Crystal, Case, Method, Remark, ΔEel for the reaction [eV], Gibbs free energy change at 200 °C for gaseous reactants and products each at 1 bar [eV], Gibbs free energy change at 300 °C for gaseous reactants and products each at 1 bar [eV], Gibbs free energy change at 400 °C for gaseous reactants and products each at 1 bar [eV]
reaction Ni(iPr-dad)2(g) → Ni(s) + 8 C(s) + 2 N2(g) + 8 CH4(g), "iPr-dad: 1,4-diisopropyl-1,4-diazabutadiene", RPBE//rev-vdW-DF2, "this method missed its lab check, putting depositions too far uphill", -6.03, -12.80, -14.04, -15.27
reaction Cu(acac)2(g) + HCOOH(g) → Cu(s) + Hacac(g) + CH3C(CH2)OH(g) + CH2CO(g) + CO2(g), "Hacac: acetylacetone (enol), acac: acetylacetonate", rev-vdW-DF2, "this method missed its lab check, putting depositions too far uphill", 0.66, -1.03, -1.35, -1.66
the reaction Ir(hfac)(CO)2(g) + 5/2 N2H4(g) → Ir(s) + 2 CO2(g) + 5 HCN(g) + 6 HF(g), hfac: hexafluoroacetylacetonate, rev-vdW-DF2, "this method missed its lab check, putting depositions too far uphill", 1.11, -6.57, -8.00, -9.43
reaction TiI4(g) + 6 SiH2Cl2(g) → TiSi2(s) + 4 SiHCl3(g) + 2 H2(g) + 4 HI(g), -, RPBE//rev-vdW-DF2, "this method missed its lab check, putting depositions too far uphill", 2.79, 1.15, 0.86, 0.57
reaction Sc(Me-amd)Cp2(g) + 3 [AlCl3]2(g) + 8 H2(g) → Al3Sc(s) + Al(Me-amd)Cl2(g) + 2 AlCp(g) + 16 HCl(g), "Me-amd: N,N'-dimethylacetamidinate", optB88-vdW//rev-vdW-DF2, "this method missed its lab check, putting depositions too far uphill", 23.25, 18.00, 16.94, 15.90
reaction 5 Ti(N(CH3)2)4(g) + 3 SiH3CH3(g) → Ti5Si3(s) + 20 CH3NCH2(g) + 13 H2(g) + 3 CH4(g), -, optB88-vdW//rev-vdW-DF2, "this method missed its lab check, putting depositions too far uphill", 26.67, 5.12, 1.33, -2.50
reaction CoCp(CO)2(g) + 1/6 (CH3)2NNH2(g) → Co(s) + CpH(g) + 1/3 HCN(g) + 2 CO(g), -, r2SCAN+rVV10//rev-vdW-DF2, "this method missed its lab check, putting depositions too far uphill", 2.25, 0.53, 0.21, -0.11
reaction ScCp3(g) + SiH3CH3(g) → ScSi(s) + 43/14 CpH(g) + 9/14 CH4(g), -, r2SCAN+rVV10//rev-vdW-DF2, "this method missed its lab check, putting depositions too far uphill", 1.90, 0.73, 0.48, 0.23
the reaction 92/5 Ti5Si3(s) + Ti(N(CH3)2)4(g) → 69/5 Ti5Si4(s) + 12 TiH2(s) + 8 TiC(s) + 4 TiN(s), -, optB88-vdW//rev-vdW-DF2, "this method missed its lab check, putting depositions too far uphill", -30.04, -28.72, -28.04, -27.35
the reaction Ru(cymene)(chd)(g) + 69/4 O2(g) → Ru(s) + 16 CO2(g) + 17/2 H2(g) + 5/2 H2O(g), "chd: 1,3-cyclohexadiene, cymene: p-cymene", r2SCAN+rVV10//rev-vdW-DF2, "this method missed its lab check, putting depositions too far uphill", -66.37, -72.41, -73.43, -74.49
reaction MoO2Cl2(g) + 3/2 H2(g) + NH3(g) → MoN(s) + 2 HCl(g) + 2 H2O(g), -, optB88-vdW//rev-vdW-DF2, "this method missed its lab check, putting depositions too far uphill", 0.47, 0.26, 0.20, 0.15
reaction HfF4(g) + 8 SiH3Cl(g) → HfSi2(s) + 4 SiCl2(g) + 2 SiF2(g) + 12 H2(g), -, RPBE//rev-vdW-DF2, "this method missed its lab check, putting depositions too far uphill", 8.22, 2.42, 1.35, 0.26
the reaction 1/2 [RhCl(PF3)2]2(g) + 1/4 CH3OH(g) → Rh(s) + 2 PF3(g) + 1/4 CO(g) + HCl(g), -, r2SCAN+rVV10//rev-vdW-DF2, "this method missed its lab check, putting depositions too far uphill", 2.07, -0.03, -0.41, -0.79
reaction Ni(iPr-dad)2(g) + 12 NH3(g) → Ni(s) + 16 HCN(g) + 26 H2(g), "iPr-dad: 1,4-diisopropyl-1,4-diazabutadiene", RPBE//rev-vdW-DF2, "this method missed its lab check, putting depositions too far uphill", 31.71, 6.37, 2.40, -1.64
the reaction NiCp2(g) + SiCl4(g) + 3 H2(g) → NiSi(s) + 2 CpH(g) + 4 HCl(g), -, r2SCAN+rVV10//rev-vdW-DF2, "this method missed its lab check, putting depositions too far uphill", 1.64, 0.87, 0.68, 0.50
reaction 2 Ni(CH2CHCH2)Cp(g) + 31 Al(CH3)2Cl(g) → Ni2Al3(s) + 25/2 AlCp(g) + 31/2 Al(CH3)Cl2(g) + 97/2 H2(g), -, RPBE//rev-vdW-DF2, "this method missed its lab check, putting depositions too far uphill", 36.26, 10.03, 6.19, 2.26
reaction NiCp(NO)(g) + Al(CH3)3(g) → NiAl(s) + CpH(g) + CO(g) + 1/2 N2(g) + 2 CH4(g), -, optB88-vdW//rev-vdW-DF2, "this method missed its lab check, putting depositions too far uphill", -2.88, -4.32, -4.60, -4.88
the reaction ZrSi2(s) + SiCl4(g) → 3 Si(s) + ZrCl4(g), -, rev-vdW-DF2, "this method missed its lab check, putting depositions too far uphill", -0.61, -0.74, -0.77, -0.80
the reaction RhCl(CO)2(g) + 2 Al(CH3)3(g) → RhAl(s) + Al(CH3)2Cl(g) + 2 CO(g) + 4 CH3(g), -, r2SCAN+rVV10//rev-vdW-DF2, "this method missed its lab check, putting depositions too far uphill", 3.44, 0.60, 0.10, -0.40
reaction MoF5(g) + 17/4 SiH4(g) → MoSi2(s) + 1/4 SiF4(g) + 2 SiF2(g) + 17/2 H2(g), -, RPBE//rev-vdW-DF2, "this method missed its lab check, putting depositions too far uphill", -3.66, -6.82, -7.41, -8.01
reaction Zr(CH3O)(MeCp)2(CH3)(g) + 3 Al(C2H5)3(g) → ZrAl3(s) + 2 cyclo[C(CH2)CHCHCHCH](g) + 9 C2H4(g) + CO(g) + 13/2 H2(g) + CH4(g), -, r2SCAN+rVV10//rev-vdW-DF2, "this method missed its lab check, putting depositions too far uphill", 14.82, 3.31, 1.30, -0.69
reaction Ti(CH3)2Cp2(g) + SiHCl3(g) + 5 H2(g) → TiSi(s) + 6 C2H4(g) + 3 HCl(g), -, r2SCAN+rVV10//rev-vdW-DF2, "this method missed its lab check, putting depositions too far uphill", 3.66, 1.99, 1.55, 1.14
the reaction 31 Ni(Me-amd)2(g) + 12 SiHCl3(g) → Ni31Si12(s) + 62 CH3NC(CH3)NCH2(g) + 19 H2(g) + 36 HCl(g), "Me-amd: N,N'-dimethylacetamidinate", RPBE//rev-vdW-DF2, "this method missed its lab check, putting depositions too far uphill", 51.51, -10.04, -20.79, -31.58
reaction Ru(acac)2(CO)2(g) + 4 Al(CH3)2Cl(g) + 2 H2(g) → RuAl2(s) + 2 Al(CH3)Cl2(g) + CH3CCC(CH3)O(g) + CH3CHO(g) + CH3CCH(g) + 2 CO(g) + 6 CH3(g) + 2 H2O(g), acac: acetylacetonate, rev-vdW-DF2, "this method missed its lab check, putting depositions too far uphill", 15.00, 8.48, 7.25, 6.04
reaction MoO2F2(g) + 1/3 CH3CH(CH3)OH(g) → Mo(s) + CO2(g) + 1/3 H2O(g) + 2 HF(g), -, RPBE//rev-vdW-DF2, "this method missed its lab check, putting depositions too far uphill", 1.87, 0.62, 0.37, 0.12
reaction TaBr5(g) + 4/3 (CH3)2NNH2(g) → TaN(s) + CH3NCH2(g) + 2/3 HCN(g) + 5 HBr(g), -, RPBE//rev-vdW-DF2, "this method missed its lab check, putting depositions too far uphill", 2.79, -0.78, -1.38, -1.97
reaction 19/7 Mo5Si3(s) + Mo((CH3)3CN)2(N(CH3)2)2(g) → 18/7 MoSi2(s) + Si3N4(s) + 12 MoC(s) + 15 H2(g), -, RPBE//rev-vdW-DF2, "this method missed its lab check, putting depositions too far uphill", 1.77, -8.41, -9.80, -11.25
the reaction WOF4(g) + 3 HCOOH(g) → W(s) + 3 CO2(g) + H2O(g) + 4 HF(g), -, rev-vdW-DF2, "this method missed its lab check, putting depositions too far uphill", 2.13, -0.43, -0.94, -1.44
reaction CoCp(CO)2(g) + 2 SiH3N(CH3)2(g) → CoSi2(s) + CpH(g) + 2 HN(CH3)2(g) + 2 CO(g) + 3/2 H2(g), -, r2SCAN+rVV10//rev-vdW-DF2, "this method missed its lab check, putting depositions too far uphill", 0.57, -1.51, -1.94, -2.36
reaction Ti(C6H6)2(g) + 3 AlH3(N(CH3)3)(g) → Al3Ti(s) + C6H6(g) + 3 N(CH3)3(g) + CH3CH2CH3(g) + 5/4 C2H4(g) + 1/2 CH4(g), -, optB88-vdW//rev-vdW-DF2, "this method missed its lab check, putting depositions too far uphill", -2.94, -4.19, -4.57, -4.94
the reaction Al(CH3CH(CH2)CH3)3(g) + Ru(C6H6)(chd)(g) → RuAl(s) + 2 C6H6(g) + 3 CH3C(CH2)CH3(g) + 5/2 H2(g), "chd: 1,3-cyclohexadiene", r2SCAN+rVV10//rev-vdW-DF2, "this method missed its lab check, putting depositions too far uphill", 0.05, -4.34, -5.11, -5.89
reaction Pt(CH3)2(CO)2(g) + chd(g) → Pt(s) + C6H6(g) + 2 CO(g) + 2 CH4(g), "chd: 1,3-cyclohexadiene", rev-vdW-DF2, "this method missed its lab check, putting depositions too far uphill", -0.97, -2.85, -3.21, -3.56